DFT results

formula & case & functional & remark & shortest edge of the pseudocubic cell [Å] & middle edge of the pseudocubic cell [Å] & longest edge of the pseudocubic cell [Å] \\
\hline
Sc,V co-doped antipolar orthorhombic Pbca ZrO2 with 9.38% Sc and 9.38% V on the cation sites & fully relaxed Zr26Sc3V3O64 supercell, one special quasi-random structure & PBEsol & not checked against measurements & 4.978 & 5.042 & 5.210 \\
non-polar orthorhombic (Pbcn) HfO2 with Sr on 6.25% of the cation sites and compensating vacancies on 3.12% of the O sites, with the dopants filling adjacent cation planes in turn, normal to the polar phase's c axis & no applied stress or strain, modeled with a Hf30Sr2O62 cell & r2SCAN & not checked against measurements & 4.935 & 5.247 & 5.714 \\
tetragonal (P42/nmc) Hf0.5Zr0.5O2 with N on 3.12% of the anion sites and compensating vacancies on 1.56% of the O sites & clamped to the polar phase's (001) plane at -2% biaxial strain, in its own lowest orientation, one quasi-random Hf16Zr16O61N2 cell & r2SCAN+rVV10 & not checked against measurements & 4.941 & 5.129 & 5.143 \\
Lu-substituted m-phase HfO2 (P21/c) with a Lu cation fraction of 6.25% and a compensating O-vacancy fraction of 1.56% & in-plane lattice fixed to the polar phase's (111) plane at 0% biaxial strain, most stable orientation of this phase, one Hf30Lu2O63 special quasirandom structure & r2SCAN+rVV10 & not checked against measurements; the monoclinic phase is strongly distorted & 5.064 & 5.167 & 5.380 \\
monoclinic (P21/c) HfO2 with Sr on 6.25% of the cation sites and Ta on 12.5% of the cation sites & stress-free, one quasi-random Hf26Ta4Sr2O64 cell & r2SCAN & not checked against measurements & 5.138 & 5.198 & 5.302 \\
ZrO2 + 6.25 at.% La (cation basis), orthorhombic Pbca, antipolar, with 1.56% of O sites empty to balance the dopant charge & in-plane lattice fixed to the polar phase's (111) plane at +2% biaxial strain, most stable orientation of this phase, one Zr30La2O63 special quasirandom structure & r2SCAN & not checked against measurements & 5.147 & 5.163 & 5.335 \\
non-polar orthorhombic (Pbcn) HfO2 with Gd on 6.25% of the cation sites and compensating vacancies on 1.56% of the O sites & clamped to the polar phase's (111) plane at +2% biaxial strain, in its own lowest orientation, one quasi-random Hf30Gd2O63 cell & PBEsol & not checked against measurements & 5.038 & 5.198 & 5.499 \\
t-phase HfO2 (P42/nmc) doped with 12.5% Gd (cation-site basis) and 6.25% F (anion-site basis) & fully relaxed Hf28Gd4O60F4 supercell, one special quasi-random structure & LDA & not checked against measurements; the tetragonal cell is distorted, and is tetragonal only on average & 5.065 & 5.080 & 5.138 \\